Calculated properties

- interstitial P in amorphous TaN, largest-void insertion with ionic relaxation, mean of the per-site values: r2SCAN meta-GGA (remark: not checked against measurements; a learned potential made the glass; the glass settled further at some sites) heat of solution relative to bulk P 0.21 eV
- an extra Mo atom in amorphous Si4O5N2, charge +2, Fermi level at mid-gap, mean over cells' lowest sites: DD-PBE0 on r²SCAN geometries (remark: not checked against measurements; a learned potential made the glass) E<sub>sol</sub> vs. isolated Mo atom -1.39 eV
- hydrogenated amorphous silicon (a-Si:H) containing 10% hydrogen (H<sub>12</sub>Si<sub>108</sub> supercell), one NO molecule, lowest-energy site in one cell, centered 2.51 Å from the nearest atom of the pristine glass, shortest contact N–H 2.36 Å: r²SCAN+rVV10 (remark: not checked against measurements; a learned potential made the glass; the search can miss sites where the gas takes an electron or reacts; for the intact gas, which may also react with the glass) incorporation energy E<sub>inc</sub> (free-gas reference, negative means bound) -0.29 eV, ZPE correction to the solution energy 0.03 eV
- Si<sub>36</sub>F<sub>8</sub>O<sub>68</sub> model of FSG (SiOF) containing 7 atom % F, one Xe atom, lowest-energy site in one cell, centered 3.61 Å from the nearest atom of the pristine glass, shortest contact Xe–F 3.64 Å: r²SCAN+rVV10 (remark: not checked against measurements; the glass is a bond-switching model) incorporation energy E<sub>inc</sub> (free-gas reference, negative means bound) -0.37 eV, ZPE correction to the solution energy 0.00 eV
- tetragonal CuAl<sub>2</sub> intermetallic (I4/mcm, no. 140), W<sub>Al</sub>: RPBE on r²SCAN geometries (remark: not checked against measurements) W impurity formation energy, referenced to bulk W and bulk Al 1.37 eV
- an extra Ge atom in fluorosilicate glass (SiOF) with 7% F, charge +1, Fermi level at mid-gap, mean over cells' lowest sites: DD-PBE0 on r²SCAN geometries (remark: not checked against measurements; the glass is a bond-switching model) E<sub>sol</sub> vs. isolated Ge atom -1.23 eV
- organosilicate glass (SiCOH) with one methyl group to three Si (modelled as Si30C10O55H30), one CO molecule, at one cell's lowest site, centred 2.58 Å from the nearest atom of the undisturbed glass, closest contact C to H 2.69 Å: PBE0-D3(BJ) on r²SCAN+rVV10 geometries (remark: not checked against measurements; the glass is a bond-switching model) incorporation energy E<sub>inc</sub> (free-gas reference, negative means bound) -0.24 eV
- orthorhombic titanium silicide TiSi<sub>2</sub> (Fddd, no. 70), B bound to the Si vacancy, B coordination: 3 Si + 3 Ti, incl. E<sub>f</sub>(V_Si) vs. elemental Si, B source: B<sub>2</sub>H<sub>6</sub>, H<sub>2</sub> released: r2SCAN meta-GGA (remark: not checked against measurements) energy of solution ΔE<sub>sol</sub> (ZPE not included) 1.92 eV, dissolution energy including zero-point vibrational energy 1.56 eV